Calculated properties

r2SCAN run on CsCrO3Cl (Pnma, No. 62) finished: electrons per atom (filled shells, Cs 5p) = 6.0, band centre from the valence band top (filled shells, Cs 5p) = -5.47 eV, electrons per atom (filled shells, Cr 3d) = 4.0, band centre from the valence band top (filled shells, Cr 3d) = -3.19 eV, electrons per atom (filled shells, Cl 3p) = 5.4, band centre from the valence band top (filled shells, Cl 3p) = -1.69 eV
r2SCAN+rVV10 run on C5H4CoNO3P (P21/c) finished: electrons per atom (filled shells, C 2p) = 2.6, band centre from the valence band top (filled shells, C 2p) = -5.58 eV, electrons per atom (filled shells, P 3p) = 1.2, band centre from the valence band top (filled shells, P 3p) = -6.56 eV, electrons per atom (filled shells, O 2p) = 5.1, band centre from the valence band top (filled shells, O 2p) = -4.35 eV
r2SCAN run on K4As2O5 (Cm, No. 8) finished: electrons per atom (filled shells, O 2p) = 5.1, band centre from the valence band top (filled shells, O 2p) = -2.40 eV
r2SCAN run on Pd13Ag3 (Amm2) finished: electrons per atom (filled shells, Pd 4d) = 9.3, band centre from the Fermi level (filled shells, Pd 4d) = -2.33 eV, electrons per atom (filled shells, Ag 4d) = 9.8, band centre from the Fermi level (filled shells, Ag 4d) = -4.19 eV